Calculated properties

KGdC2O6 [C2/c], (22-1) surface by r²SCAN → surface energy σ 0.48 J/m^2
tantalum tetratelluride (TaTe4) [P4/mcc], (100) surface by r2SCAN+rVV10 → surface energy σ 0.24 J/m^2
Bi4PtPd3 [Cm], (001) surface by r²SCAN → surface energy σ 0.45 J/m^2
La3GaSeBr2 [P4/mmm], (001) surface by r2SCAN+rVV10 → surface energy σ 0.52 J/m^2
Ba8CoNb6O24 [P-3m1], (0001) surface by r²SCAN → surface energy σ 0.66 J/m^2
Co6Mn5Ge [Immm], (123) surface by r²SCAN → surface energy σ 2.32 J/m^2
Sn4Rh4Ba3 [I-43m], (321) surface by r²SCAN → surface energy σ 0.87 J/m^2
CsCl-type RuSc, (110) surface by r2SCAN+rVV10 → surface energy σ 2.30 J/m^2
Co2MnSn [Fm-3m], (331) surface by r²SCAN → surface energy σ 1.96 J/m^2
ordered Sr4Ga0.5Al5.5O12Se [P-4], (121) surface by r²SCAN → surface energy σ 1.31 J/m^2
SbPO2F6 [P-1], (110) surface by r2SCAN+rVV10 → surface energy σ 0.15 J/m^2
GaNi2Y2 [Immm], (112) surface, spin polarisation off by r²SCAN → surface energy σ 1.30 J/m^2
Sc5Cu2 [I4/mmm], (110) surface by r²SCAN → surface energy σ 1.23 J/m^2
BaCaBi3 [Pnna], (110) surface by r2SCAN+rVV10 → surface energy σ 0.53 J/m^2
KZnSb [P63/mmc], (11-23) surface by r²SCAN → surface energy σ 0.45 J/m^2
SnLaCa2N [P4/mmm], (101) surface by r²SCAN → surface energy σ 0.99 J/m^2
eta-carbide-type Zn3Ti3O, (111) surface by r²SCAN → surface energy σ 1.81 J/m^2
Al4FeMn3 [P4/mmm], (001) surface by r²SCAN → surface energy σ 2.11 J/m^2
TiSnO4 [I41md], (100) surface by r²SCAN → surface energy σ 0.83 J/m^2
ScMg2SbO6 [R3], (01-12) surface by r²SCAN (remark: may be polar) → surface energy σ 1.84 J/m^2
NiAs-type scandium monotelluride, (10-12) surface by GGA-PBEsol → surface energy σ 0.80 J/m^2
InPr3O [Pm-3m], (221) surface by r²SCAN → surface energy σ 1.15 J/m^2
Pd3Mn2 [I4/mmm], (001) surface by r²SCAN → surface energy σ 1.40 J/m^2
Ti4VAl2CN2 [R3m], (01-12) surface by r²SCAN → surface energy σ 1.94 J/m^2